Relaxed structures from a DFT study of an O vacancy near the interface of Al2O3 on cation-terminated In0.5Ga0.5As(001)

They can include metastable forms and reference structures, such as a clean host or a free molecule. Learned potentials proposed many of the starting structures, and made any amorphous part.

A reaction's end (Al58As48Ga28H4In28O97, charge +2), relaxed in r2SCAN:
263
Lattice="11.849 0 0 0 11.7451 0 0.4268 0.5867 31.418" pbc="T T T"
In 6.55 5.627 0.033
In 0.478 0.101 0.078
Ga 9.111 3.132 0.116
O 7.914 10.596 0.137
Ga 2.68 3.313 0.244
In 11.454 6.601 0.292
In 6.162 0.057 0.461
Ga 2.932 9.166 0.873
Ga 9.008 9.276 0.865
As 4.403 4.744 1.511
As 7.668 1.811 1.665
As 10.277 4.71 1.669
As 7.559 7.471 1.749
As 1.704 1.67 1.827
As 1.571 7.467 1.841
As 10.574 10.784 1.9
As 4.447 10.634 2.007
In 0.075 3.221 3.118
In 5.944 3.275 3.072
Ga 9.045 0.374 3.228
Ga 3.134 6.085 3.188
Ga 8.906 6.078 3.244
In 6.025 8.968 3.279
In 0.112 9.119 3.322
Ga 3.034 0.357 3.391
As 1.717 4.64 4.628
As 7.662 10.547 4.62
As 4.486 1.81 4.714
As 10.334 1.85 4.714
As 7.542 4.636 4.69
As 4.36 7.601 4.729
As 10.319 7.581 4.671
As 1.714 10.559 4.792
In 6.064 0.257 6.113
Ga 3.065 3.229 6.146
In 0.125 6.138 6.094
Ga 8.985 9.085 6.118
In 11.915 0.323 6.151
Ga 8.946 3.241 6.172
In 6.003 6.148 6.158
Ga 3.056 9.093 6.216
As 7.614 1.74 7.631
As 1.695 1.771 7.619
As 4.406 4.689 7.633
As 10.349 4.707 7.599
As 1.675 7.61 7.629
As 7.608 7.643 7.607
As 4.446 10.577 7.624
As 10.329 10.561 7.601
Ga 8.994 6.18 9.041
Ga 3.063 0.298 9.059
Ga 8.979 0.273 9.071
In 6.014 3.221 9.076
In 11.934 3.235 9.071
Ga 3.047 6.155 9.068
In 6.017 9.1 9.087
In 11.915 9.091 9.062
As 10.344 1.749 10.542
As 1.669 4.725 10.549
As 7.634 4.716 10.519
As 4.42 7.601 10.543
As 1.673 10.57 10.513
As 4.416 1.762 10.553
As 10.341 7.616 10.562
As 7.615 10.563 10.561
Ga 3.021 9.076 11.927
In 6.053 0.331 12.007
In 11.946 0.287 11.999
Ga 8.986 3.246 11.966
Ga 3.041 3.256 11.957
In 6.059 6.174 12.007
In 11.942 6.173 12.049
Ga 8.958 9.067 11.993
As 4.399 10.531 13.347
As 1.671 1.826 13.44
As 4.45 4.678 13.445
As 10.295 10.56 13.442
As 7.63 1.849 13.481
As 10.357 4.661 13.51
As 7.632 7.621 13.549
As 1.678 7.682 13.519
Ga 3.079 0.299 14.721
Ga 3.125 6.183 14.844
Ga 8.983 0.333 14.87
In 5.982 9.169 14.885
In 5.975 3.225 14.997
In 11.911 3.187 15.018
Ga 8.959 6.054 14.973
In 11.838 9.121 14.95
As 1.61 10.768 16.225
As 4.512 1.481 16.322
As 1.89 4.614 16.335
As 7.45 10.815 16.302
As 4.489 7.604 16.392
As 10.359 1.624 16.498
As 7.64 4.582 16.537
As 10.296 7.562 16.5
Ga 2.918 9.135 17.409
Ga 8.722 9.181 17.503
In 0.539 6.375 17.581
Ga 3.112 2.868 17.67
In 6.405 6.478 17.801
In 0.387 0.537 18.03
Ga 8.882 2.88 17.997
O 1.515 8.076 18.163
In 6.101 0.445 18.285
O 7.384 8.193 18.403
O 1.578 2.213 18.608
O 7.887 1.552 18.937
O 4.364 3.336 18.965
H 9.716 3.776 18.995
O 2.826 10.039 19.124
O 8.77 10.165 19.16
O 3.333 5.981 19.529
O 4.327 0.733 19.59
H 11.446 4.492 19.586
Al 1.362 9.051 19.61
O 5.737 10.286 19.684
Al 4.593 4.848 19.805
O 6.061 5.868 19.799
Al 7.216 9.319 19.777
O 0.511 4.72 19.851
O 11.48 9.155 19.966
O 11.719 11.666 19.98
Al 1.171 2.948 20.142
Al 10.191 10.652 20.164
Al 4.064 10.824 20.162
Al 4.423 2.255 20.595
Al 8.045 1.495 20.761
O 11.462 2.531 20.822
O 6.3 2.211 20.908
H 11.842 7.029 20.949
Al 3.114 6.824 20.992
O 2.184 8.285 20.973
O 9.629 0.523 21.115
O 2.615 2.994 21.095
O 7.205 8.238 21.215
O 4.777 4.029 21.395
Al 6.21 6.729 21.379
O 8.581 3.117 21.517
Al 0.449 5.599 21.474
O 9.583 9.653 21.518
Al 10.988 8.482 21.572
Al 11.444 0.861 21.68
O 3.213 10.607 21.799
Al 6.727 3.699 21.942
O 7.385 11.925 21.907
Al 10.285 3.301 22.012
O 2.142 5.666 21.992
O 4.555 6.951 21.983
O 4.326 1.181 22.169
O 10.895 4.955 22.288
O 1.29 0.949 22.378
O 6.922 5.455 22.384
Al 3.109 4.091 22.469
O 9.88 7.439 22.505
Al 8.449 8.592 22.544
Al 2.196 9.254 22.499
Al 6.015 1.071 22.62
O 0.385 9.1 22.652
Al 9.015 11.473 22.816
Al 2.897 12.088 22.854
O 10.905 11.451 23.061
O 11.054 2.307 23.248
O 6.536 2.683 23.372
O 1.612 3.772 23.602
Al 10.219 6.114 23.622
O 4.189 4.759 23.72
O 2.92 8.118 23.658
O 8.545 9.982 23.722
Al 1.088 2.066 23.819
O 8.868 1.174 23.935
Al 3.835 6.571 23.86
O 7.621 7.689 23.864
Al 11.885 10.315 23.93
Al 7.2 6.005 24.098
O 1.888 10.398 24.098
O 8.91 5.17 24.263
O 2.823 1.325 24.359
O 11.797 6.376 24.422
O 6.202 12.18 24.368
Al 7.358 1.757 24.612
O 5.344 6.828 24.723
Al 1.204 5.114 24.765
Al 10.333 1.66 24.919
Al 8.193 8.937 25.132
Al 2.47 9.016 25.128
O 12.118 1.405 25.232
Al 5.047 4.576 25.27
O 6.79 4.752 25.278
O 2.656 5.949 25.261
O 11.056 9.571 25.278
O 6.386 9.534 25.411
O 9.549 7.514 25.497
Al 8.541 4.124 25.725
Al 11.468 7.791 25.73
O 10.266 3.349 25.77
Al 3.704 1.436 25.907
Al 5.441 8.152 25.929
Al 6.092 11.211 25.858
O 4.645 2.981 25.985
O 7.855 2.498 26.075
O 1.299 8.331 26.214
O 3.78 8.745 26.241
O 1.063 4.285 26.322
O 9.76 12.221 26.269
O 4.577 11.769 26.527
O 8.633 9.648 26.722
Al 10.303 10.499 26.75
Al 0.755 1.037 26.865
O 4.554 5.331 26.904
Al 9.425 6.632 27.047
O 2.409 1.475 27.138
Al 11.431 3.656 27.104
Al 2.65 5.087 27.055
O 11.192 6.567 27.052
O 6.622 7.432 27.078
O 12.118 11.163 27.089
O 6.959 12.033 27.201
O 8.765 5.022 27.261
Al 8.475 1.251 27.38
Al 2.638 8.082 27.623
Al 4.887 3.636 27.764
O 11.551 2.055 27.869
O 1.944 6.443 27.99
Al 5.638 6.305 28.136
Al 7.656 8.794 28.064
O 3.135 3.789 28.226
O 10.85 9.433 28.234
O 4.204 7.527 28.413
O 6.076 9.672 28.433
Al 5.441 12.074 28.374
O 4.939 2.06 28.479
O 8.825 2.638 28.546
O 6.301 4.588 28.475
Al 12.136 6.192 28.471
O 8.908 7.441 28.459
Al 8.048 4.2 28.738
O 11.769 4.481 28.692
O 1.985 9.504 28.7
Al 12.236 10.402 28.651
Al 3.104 1.929 28.78
O 9.26 12.011 28.805
O 3.734 11.875 29.148
Al 10.565 1.398 29.242
Al 5.219 8.54 29.446
Al 10.019 8.45 29.482
O 8.454 9.465 29.543
O 6.233 7.098 29.74
O 11.451 7.165 29.697
O 11.76 11.763 29.735
Al 3.048 10.451 29.778
Al 8.106 11.129 29.803
O 6.547 11.992 29.835
O 1.73 2.114 29.919
Al 0.651 3.522 30.036
O 8.35 4.739 30.442
O 10.902 2.668 30.575
O 4.201 9.357 30.595
H 4.14 3.244 30.688
O 1.507 4.649 31.063
O 10.49 8.809 31.194
O 2.153 10.764 31.254

A reaction's end (Al58As48Ga28H4In28O97, charge +2), relaxed in r2SCAN:
263
Lattice="11.849 0 0 0 11.7451 0 0.4268 0.5867 31.418" pbc="T T T"
In 6.546 5.646 0.045
In 0.455 0.114 0.086
Ga 9.106 3.146 0.116
O 7.919 10.617 0.136
Ga 2.678 3.32 0.246
In 11.436 6.62 0.289
In 6.16 0.069 0.473
Ga 2.914 9.19 0.88
Ga 9.001 9.287 0.873
As 4.397 4.748 1.51
As 7.667 1.823 1.668
As 10.274 4.719 1.666
As 1.694 1.68 1.824
As 1.561 7.476 1.834
As 7.555 7.483 1.757
As 10.569 10.786 1.91
As 4.441 10.642 2.012
In 0.065 3.225 3.129
In 5.936 3.278 3.081
Ga 9.037 0.377 3.237
Ga 3.121 6.088 3.189
Ga 8.901 6.081 3.252
In 6.012 8.971 3.293
In 0.103 9.115 3.335
Ga 3.022 0.361 3.396
As 1.71 4.64 4.632
As 7.655 10.546 4.625
As 4.478 1.806 4.718
As 10.328 1.847 4.721
As 7.537 4.634 4.693
As 4.35 7.594 4.733
As 10.313 7.575 4.681
As 1.708 10.555 4.796
In 6.052 0.249 6.126
In 0.116 6.128 6.111
Ga 8.973 9.079 6.131
In 11.906 0.312 6.162
Ga 3.056 3.221 6.154
Ga 8.937 3.233 6.183
In 5.993 6.139 6.168
Ga 3.044 9.083 6.227
As 7.606 1.729 7.639
As 1.69 1.757 7.625
As 4.4 4.674 7.639
As 10.345 4.689 7.609
As 1.665 7.599 7.642
As 7.601 7.63 7.614
As 10.32 10.549 7.611
As 4.439 10.559 7.632
Ga 3.05 0.275 9.07
Ga 8.971 0.261 9.087
In 6.002 3.201 9.091
In 11.922 3.208 9.088
Ga 3.039 6.134 9.08
Ga 8.988 6.162 9.053
In 6.003 9.077 9.102
In 11.898 9.073 9.081
As 7.63 4.693 10.523
As 1.661 10.55 10.526
As 4.403 1.734 10.563
As 10.343 1.722 10.566
As 1.663 4.696 10.556
As 4.409 7.572 10.555
As 10.331 7.588 10.576
As 7.61 10.539 10.564
Ga 2.992 9.033 11.94
In 11.935 0.249 12.039
In 6.041 0.296 12.013
Ga 3.026 3.221 11.976
Ga 8.989 3.235 11.983
In 6.059 6.146 12.019
Ga 8.945 9.045 12.011
In 11.944 6.143 12.064
As 4.375 10.493 13.342
As 4.443 4.644 13.446
As 1.651 1.807 13.485
As 7.635 1.807 13.471
As 10.332 4.673 13.532
As 1.65 7.661 13.548
As 10.32 10.482 13.471
As 7.624 7.59 13.555
Ga 3.042 11.971 14.735
Ga 3.11 6.153 14.839
Ga 8.976 12.007 14.842
In 5.967 9.135 14.873
In 5.982 3.185 14.978
In 11.832 3.16 15.038
Ga 9.05 6.157 15.054
In 11.725 8.946 15.066
As 1.563 10.671 16.228
As 4.548 1.388 16.289
As 1.907 4.535 16.316
As 7.481 10.725 16.288
As 4.47 7.558 16.395
As 10.329 1.558 16.495
As 7.673 4.529 16.484
As 10.428 7.38 16.733
Ga 2.862 9.046 17.428
Ga 8.787 9.046 17.424
Ga 3.143 2.789 17.58
In 6.458 6.43 17.714
In 0.405 0.521 17.994
Ga 8.858 2.833 17.974
In 6.12 0.342 18.211
O 1.504 7.948 18.263
O 7.361 8.161 18.34
In 1.446 5.891 18.395
O 1.623 2.182 18.601
O 7.845 1.479 18.898
O 4.312 3.34 18.958
H 9.652 3.639 19.033
O 8.773 10.106 19.117
O 2.797 9.972 19.158
H 9.457 6.358 19.477
O 4.33 0.697 19.566
O 3.328 6.014 19.559
Al 1.326 9.006 19.646
O 6.053 5.89 19.748
Al 7.214 9.287 19.695
O 5.72 10.237 19.661
Al 4.631 4.849 19.755
O 11.711 11.599 19.952
Al 1.22 3 20.089
O 0.866 4.77 20.143
O 11.463 9.055 20.064
Al 10.123 10.697 20.109
Al 4.053 10.796 20.141
H 9.372 6.118 20.177
Al 4.45 2.212 20.536
Al 8.035 1.484 20.701
O 11.532 2.542 20.822
O 6.302 2.214 20.878
O 2.101 8.233 21.042
O 9.638 0.573 21.05
Al 3.163 6.872 21.063
O 2.654 2.985 21.154
O 7.248 8.242 21.169
Al 6.265 6.736 21.324
O 4.848 4.068 21.352
O 8.576 3.126 21.464
Al 11.453 0.845 21.606
O 9.528 9.794 21.553
Al 10.936 8.699 21.693
O 3.195 10.624 21.795
Al 10.278 3.314 21.925
Al 6.789 3.695 21.901
Al 0.801 4.931 21.918
O 7.399 11.925 21.867
O 4.64 7.014 21.953
O 4.347 1.189 22.153
O 2.395 5.722 22.19
O 10.924 4.976 22.254
O 6.974 5.459 22.337
O 1.271 0.952 22.361
Al 3.359 4.066 22.425
O 9.911 7.504 22.471
Al 8.406 8.626 22.537
Al 2.198 9.287 22.528
Al 6.039 1.074 22.589
O 0.395 9.159 22.74
Al 9.018 11.462 22.778
Al 2.893 12.141 22.839
O 10.912 11.476 23.027
O 11.017 2.353 23.225
O 6.562 2.694 23.335
O 1.376 3.921 23.427
Al 10.257 6.122 23.527
O 2.94 8.153 23.675
O 8.523 9.994 23.73
Al 1.012 2.107 23.755
O 4.241 4.71 23.765
Al 3.772 6.536 23.841
O 7.605 7.697 23.845
O 8.866 1.166 23.902
Al 11.917 10.426 23.991
Al 7.255 5.999 24.05
O 1.93 10.47 24.132
O 8.955 5.213 24.235
O 2.791 1.516 24.286
O 6.216 12.188 24.327
O 11.781 6.428 24.405
Al 7.366 1.764 24.583
O 5.286 6.789 24.735
Al 1.145 5.178 24.816
Al 10.307 1.677 24.894
Al 8.173 8.959 25.142
Al 2.484 9.055 25.146
O 12.1 1.382 25.18
Al 5.094 4.669 25.315
O 6.839 4.795 25.27
O 2.644 5.927 25.251
O 11.04 9.638 25.284
O 6.354 9.539 25.393
O 9.52 7.586 25.525
O 10.277 3.37 25.747
Al 8.566 4.148 25.709
Al 11.435 7.858 25.733
Al 6.055 11.23 25.82
Al 3.692 1.521 25.862
Al 5.422 8.143 25.909
O 7.868 2.519 26.037
O 4.669 3.044 25.995
O 1.285 8.361 26.197
O 9.74 0.507 26.255
O 1.059 4.261 26.302
O 3.773 8.744 26.267
O 4.524 11.808 26.417
O 8.593 9.699 26.727
Al 0.743 1.059 26.833
Al 10.266 10.54 26.762
O 4.547 5.373 26.937
O 11.187 6.587 27.028
Al 9.416 6.66 27.045
O 2.394 1.52 27.093
Al 11.411 3.668 27.105
Al 2.655 5.09 27.061
O 6.594 7.458 27.083
O 12.106 11.192 27.09
O 6.916 12.062 27.172
O 8.783 5.038 27.253
Al 8.448 1.273 27.364
Al 2.632 8.097 27.639
O 11.534 2.064 27.844
Al 4.889 3.652 27.78
O 1.928 6.453 27.964
Al 7.631 8.825 28.065
O 3.131 3.798 28.223
Al 5.625 6.338 28.165
O 10.831 9.452 28.22
O 6.05 9.711 28.434
Al 5.442 12.081 28.381
O 4.927 2.065 28.47
O 8.796 2.654 28.523
O 6.299 4.614 28.477
Al 12.121 6.212 28.46
O 4.18 7.545 28.456
O 8.889 7.466 28.452
Al 12.22 10.418 28.646
Al 8.047 4.224 28.735
O 11.768 4.497 28.676
O 1.965 9.514 28.702
Al 3.09 1.931 28.754
O 9.246 12.024 28.78
O 3.72 11.87 29.096
Al 10.563 1.401 29.23
Al 10.001 8.471 29.477
Al 5.209 8.572 29.461
O 8.437 9.488 29.539
O 6.237 7.137 29.747
O 11.437 7.185 29.683
O 11.738 11.771 29.734
Al 3.033 10.467 29.775
Al 8.105 11.153 29.808
O 6.548 12.017 29.834
O 1.714 2.111 29.887
Al 0.648 3.528 30.026
O 8.352 4.758 30.435
O 10.892 2.681 30.552
O 4.191 9.39 30.602
H 4.125 3.241 30.681
O 1.509 4.651 31.046
O 10.476 8.827 31.184
O 2.144 10.793 31.247

A reaction's end (Al58As48Ga28H4In28O97, charge +2), relaxed in r2SCAN:
263
Lattice="11.849 0 0 0 11.7451 0 0.4268 0.5867 31.418" pbc="T T T"
In 6.542 5.63 0.027
In 0.461 0.09 0.074
Ga 9.108 3.136 0.127
O 7.903 10.565 0.111
Ga 2.675 3.304 0.25
In 11.43 6.621 0.314
In 6.17 0.041 0.46
Ga 2.935 9.159 0.862
Ga 8.999 9.265 0.87
As 4.403 4.731 1.506
As 7.67 1.798 1.663
As 10.279 4.704 1.678
As 1.696 1.655 1.824
As 1.576 7.461 1.836
As 7.558 7.458 1.754
As 10.571 10.766 1.9
As 4.45 10.62 2.003
In 0.077 3.207 3.131
In 5.944 3.259 3.076
Ga 9.047 0.359 3.236
Ga 3.133 6.071 3.191
Ga 8.905 6.063 3.257
In 6.024 8.956 3.289
In 0.115 9.106 3.332
Ga 3.031 0.341 3.391
As 1.722 4.623 4.633
As 7.666 10.529 4.626
As 4.488 1.789 4.715
As 10.337 1.83 4.72
As 7.543 4.614 4.696
As 4.364 7.579 4.732
As 10.325 7.561 4.678
As 1.719 10.541 4.797
In 6.065 0.236 6.125
In 0.129 6.114 6.111
Ga 8.989 9.063 6.13
In 11.918 0.3 6.164
Ga 3.069 3.207 6.155
Ga 8.948 3.217 6.184
In 6.005 6.125 6.17
Ga 3.059 9.069 6.226
As 1.701 1.746 7.627
As 7.62 1.713 7.643
As 4.413 4.661 7.642
As 10.357 4.674 7.61
As 1.684 7.583 7.641
As 7.615 7.616 7.614
As 4.454 10.546 7.632
As 10.335 10.534 7.612
Ga 8.986 0.243 9.091
Ga 3.067 0.266 9.069
In 6.02 3.193 9.092
In 11.935 3.197 9.093
Ga 3.058 6.123 9.087
Ga 9.003 6.149 9.055
In 6.024 9.068 9.105
In 11.921 9.061 9.078
As 7.646 4.682 10.53
As 1.682 10.539 10.525
As 4.421 1.725 10.558
As 10.356 1.704 10.57
As 1.674 4.691 10.559
As 4.437 7.563 10.564
As 10.349 7.582 10.572
As 7.628 10.525 10.577
Ga 3.026 9.038 11.942
In 11.95 0.228 12.039
In 6.057 0.293 12.017
Ga 3.042 3.213 11.968
Ga 8.998 3.213 11.989
In 6.087 6.14 12.037
Ga 8.974 9.032 12.02
In 11.952 6.14 12.066
As 4.453 4.641 13.439
As 4.407 10.491 13.359
As 1.674 1.785 13.459
As 7.642 1.798 13.49
As 10.363 4.637 13.527
As 1.675 7.66 13.534
As 10.328 10.479 13.494
As 7.672 7.578 13.582
Ga 3.067 11.982 14.739
Ga 3.118 6.147 14.832
In 6.014 9.139 14.886
Ga 8.998 12.02 14.878
In 5.973 3.18 14.983
In 11.906 3.157 15.031
Ga 9.036 6.054 15.051
In 11.814 8.995 15.059
As 4.507 1.441 16.317
As 1.888 4.597 16.311
As 1.586 10.72 16.252
As 7.502 10.739 16.329
As 4.498 7.564 16.363
As 10.346 1.596 16.502
As 7.641 4.537 16.509
As 10.431 7.396 16.691
Ga 2.906 9.055 17.387
Ga 8.802 9.075 17.506
Ga 3.093 2.867 17.617
In 6.418 6.439 17.751
In 0.391 0.563 18.041
Ga 8.862 2.861 17.989
In 0.73 6.077 18.039
In 6.095 0.417 18.242
O 1.533 7.993 18.198
O 7.396 8.143 18.392
O 1.551 2.263 18.582
O 7.84 1.53 18.927
O 4.331 3.358 18.935
H 9.633 3.722 19.028
O 2.853 10.012 19.106
O 8.776 10.124 19.175
O 3.306 6.031 19.518
O 4.332 0.736 19.595
Al 1.396 9.052 19.576
Al 7.2 9.307 19.711
O 5.731 10.273 19.67
Al 4.554 4.874 19.764
O 6.033 5.881 19.772
O 0.624 4.866 19.856
O 11.525 9.203 19.932
O 11.681 11.702 19.993
Al 1.111 3.131 20.056
Al 4.063 10.826 20.143
Al 10.181 10.654 20.17
Al 4.368 2.291 20.552
Al 8.003 1.547 20.733
O 11.459 2.586 20.816
O 6.265 2.279 20.907
Al 3.083 6.842 21.001
H 11.776 7.028 20.977
O 2.145 8.301 20.99
O 9.588 0.524 21.116
O 2.573 3.038 21.052
O 7.185 8.254 21.198
Al 6.163 6.751 21.331
O 4.744 4.091 21.369
O 8.563 3.159 21.509
Al 0.453 5.568 21.462
Al 11.072 8.477 21.495
O 9.635 9.535 21.503
Al 11.441 0.907 21.638
H 9.59 6.565 21.81
O 3.207 10.628 21.796
Al 6.713 3.763 21.924
O 7.348 12.018 21.919
Al 10.284 3.357 21.988
O 4.537 6.998 21.969
O 2.143 5.719 22.057
O 4.283 1.257 22.158
O 10.874 5.009 22.332
O 1.264 0.95 22.38
Al 3.109 4.114 22.432
O 6.918 5.534 22.372
O 9.799 7.289 22.426
Al 8.38 8.683 22.498
Al 2.183 9.277 22.506
Al 5.971 1.171 22.596
O 0.354 9.074 22.679
Al 8.977 11.627 22.813
Al 2.881 12.123 22.825
O 10.861 11.476 23.058
O 11.039 2.34 23.237
O 6.496 2.769 23.372
O 1.646 3.762 23.595
O 8.454 10.099 23.626
O 4.203 4.79 23.701
O 2.929 8.156 23.669
Al 1.069 2.076 23.799
Al 3.845 6.602 23.837
O 8.834 1.274 23.946
Al 10.23 6.125 23.905
O 7.691 7.764 23.898
Al 11.85 10.33 23.914
Al 7.153 6.068 24.11
O 1.85 10.411 24.087
O 8.846 5.123 24.218
O 6.157 0.516 24.359
O 2.8 1.316 24.358
O 11.925 6.374 24.403
Al 7.311 1.836 24.608
Al 1.287 5.101 24.749
O 5.371 6.921 24.671
Al 10.327 1.707 24.909
Al 7.997 9.15 25.039
Al 2.479 9.067 25.127
O 12.104 1.442 25.229
Al 5.024 4.557 25.258
O 6.757 4.802 25.291
O 2.711 5.962 25.278
O 9.766 7.262 25.344
O 11.05 9.534 25.256
O 6.288 9.625 25.373
Al 8.509 4.144 25.722
Al 11.57 7.76 25.723
O 10.261 3.389 25.768
Al 6.019 11.303 25.843
Al 3.658 1.461 25.904
Al 5.412 8.192 25.94
O 4.632 2.98 25.983
O 7.827 2.528 26.09
O 1.338 8.356 26.225
O 3.778 8.806 26.25
O 9.739 12.209 26.234
O 1.092 4.297 26.317
O 4.525 11.804 26.542
O 8.649 9.566 26.616
Al 10.319 10.484 26.707
Al 0.739 1.051 26.857
O 4.574 5.338 26.895
Al 9.513 6.607 27.006
O 6.63 7.449 27.026
O 2.384 1.508 27.148
Al 11.453 3.671 27.095
Al 2.672 5.108 27.067
O 11.272 6.594 27.09
O 12.118 11.166 27.053
O 6.939 12.047 27.181
O 8.785 5.033 27.252
Al 8.467 1.253 27.365
Al 2.652 8.105 27.623
Al 4.9 3.649 27.767
O 11.526 2.063 27.851
O 1.979 6.461 28.013
Al 7.668 8.761 28.02
Al 5.665 6.313 28.108
O 3.153 3.809 28.234
O 10.847 9.446 28.204
O 8.947 7.447 28.379
O 4.235 7.543 28.377
O 6.097 9.665 28.385
Al 5.429 12.097 28.384
O 4.944 2.078 28.486
O 8.836 2.636 28.538
O 6.324 4.598 28.459
Al 12.182 6.192 28.517
Al 12.232 10.419 28.629
Al 8.069 4.206 28.735
O 11.789 4.482 28.69
O 1.984 9.523 28.69
Al 3.101 1.952 28.789
O 9.242 12.008 28.782
O 3.73 11.894 29.15
Al 10.537 1.416 29.228
Al 5.24 8.553 29.423
Al 10.03 8.45 29.455
O 8.459 9.453 29.484
O 6.267 7.114 29.704
O 11.458 7.173 29.709
O 11.748 11.774 29.71
Al 3.047 10.464 29.774
Al 8.097 11.11 29.78
O 6.541 11.978 29.824
O 1.718 2.115 29.913
Al 0.642 3.518 30.048
O 8.36 4.745 30.435
O 10.89 2.672 30.569
O 4.211 9.364 30.568
H 4.122 3.224 30.685
O 1.507 4.648 31.059
O 10.472 8.816 31.172
O 2.151 10.761 31.248
